r2SCAN+D4 run on RhOBr (space group Pmmn) finished: calculated ΔE (lowest direct gap − fundamental gap, free-standing 1L) = 0.20 eV, depth of the highest occupied state below the vacuum level in an isolated layer = 5.29 eV, vacuum-level shift from one side of a freestanding layer to the other = 0.00 eV, calculated band gap increase from bulk to freestanding monolayer = 0.16 eV, isolated-layer net areal moment density m/A = 0 μB per nm²
r2SCAN+U run on MnPa2O6 (space group C2/c) finished: theoretical density = 8.97 g/cc
DFT (r2SCAN) run on BaFe2TeSe2 (space group Pm) finished: calculated minimum vertical gap between the valence and conduction bands = 1.04 eV
DFT (PBE) run on La5Tl3I (space group P63/mcm) finished: calculated E_g = 0.0 eV
DFT (PBE) run on Rb2CuAlCl6 (space group C2) finished: net magnetization = 0.0 μ_B/atom
r2SCAN+rVV10 run on Al4V2O11 (space group P321) finished: theoretical density = 3.48 g/cc, formation energy ΔE_cp relative to the most competing phases = 98 meV/atom, cohesive energy (E_coh) = 6.24 eV/atom
HSE06+D3 run on LiRuWO6 (space group Pbcn) finished: formation energy per atom = -1.6 eV/atom
r2SCAN+rVV10 run on Li2LuBe2As3 (space group R-3m) finished: formation energy per atom = -0.7 eV/atom
r2SCAN+rVV10 run on ThOI (space group R-3m) finished: average volume per atom = 26 Å^3/atom
r2SCAN+U run on Ba2Co2O5 (space group Cc) finished: theoretical density = 5.57 g/cc
r2SCAN+rVV10 run on gadolinium iodide (space group R-3) finished: maximum on-site magnetic moment = 7.01 Bohr magnetons, μ_0M_s = 0.00 T, ferromagnetic stabilization energy relative to the lowest competing magnetic order = -1 meV per magnetic atom
HISS run on Al3CrO6 (space group R3) finished: calculated electronic band gap at the HISS level = 6.95 eV, calculated difference between the lowest direct and fundamental band gaps (E_dir − E_g) in HISS = 0.03 eV